First-principles data

When the reaction O3* → O2* + O* on Rh(111) precovered with 1.9 acac per nm² (1.57 nm² cell, acac: acetylacetonate) is calculated with harmonic transition-state theory on rev-vdW-DF2 (remark: this method missed its lab check on clean surfaces' barriers; the layer rearranges into a higher form than its reference, and a lower one may exist; no saddle, as the path falls straight to the products; may be too fast, as any rise to the separated fragments isn't counted; a reactant or product has no intact minimum), the log10 of the backward rate constant in s⁻¹ (300 °C, per site at unit coverages) is -7.7.
We ran PBEsol on the band of the antisymmetric Ge-H stretch of GeH3 bonded to Si (2 modes per cell) at the reacting site after the step GeH4(g) → GeH3* + H* (at two neighbouring top atoms (bare Si and bare Si)) on otherwise H-terminated Si(111) (1.2 nm² cell) (remark: not checked against measurements; the product may have lower forms) and found that its infrared intensity (per cell, field normal to the surface) is 8.0 km/mol.
We ran B2GP-PLYP-D3(BJ)//ωB97X-D3(BJ) on the gas-phase dissociation Co(SiCl3)(CO)4 → Co(SiCl3)(CO)3 + CO (remark: not checked against measurements) and found that its bond dissociation energy at 0 K is 2.19 eV.
We ran rev-vdW-DF2 on Ta in place of one Si atom 1.4 Å below the Si-terminated NiSi2(111) surface and found that its height of Ta above the clean surface's top atoms is -1.40 Å, its displacement of Ta from the lattice site is 0.04 Å, its distance from Ta to the nearest Ni is 2.40 Å, its distance from Ta to the nearest Si is 2.64 Å, its Bader charge of Ta is 1.13 e and its largest displacement of a host atom is 0.14 Å.
We ran B3LYP-D4/C-PCM on the first activated complex in the rupture of the Ga-P bond of the GaP model cluster Ga(OH)2(H2O)-PH2 by H2O in aqueous medium (1 further explicit water, in pure water, hydrolysis; at this point: 3 H transfers) and found that its Ga-P distance (bond to the leaving group) is 2.378 Å and its magnitude of the imaginary frequency is 1140 cm-1.
When the gas-phase silylation Cu(hfac)(vtms) + SiH4 → Cu(SiH3)(vtms) + Hhfac (Hhfac: hexafluoroacetylacetone (enol), hfac: hexafluoroacetylacetonate, vtms: vinyltrimethylsilane, SiC5H12) is calculated with ωB97M-V//ωB97X-D3(BJ), the Eckart tunneling factor at the highest transition state (100 °C) is 1, the Eckart tunneling factor at the highest transition state (200 °C) is 1, the Eckart tunneling factor at the highest transition state (300 °C) is 1 and the Eckart tunneling factor at the highest transition state (400 °C) is 1.
We ran a collision-limit estimate on PBE0-D3(BJ) with Lindemann falloff on the gas-phase reaction WO2I2 → WO2I + I (remark: not checked against measurements) and found that its log10 of an upper bound on the rate constant in s⁻¹ (300 °C, in 100 Pa of N2) is -12.8.
We ran HSE06 on arsenic on the gallium site in zincblende gallium(III) arsenide (in its lowest form at each charge) and found that its transition level above the valence band top at a hydrostatic volume change of -1.5% (+2/+1) is 0.479 eV, its transition level above the valence band top at a hydrostatic volume change of +1.5% (+2/+1) is 0.457 eV, its transition level above the valence band top at -2% biaxial strain in the (001) plane (+2/+1) is 0.397 eV, its transition level above the valence band top at +2% biaxial strain in the (001) plane (+2/+1) is 0.309 eV, its transition level above the valence band top at -1% strain under uniaxial stress along [110] (+2/+1) is 0.409 eV and its transition level above the valence band top at +1% strain under uniaxial stress along [110] (+2/+1) is 0.425 eV.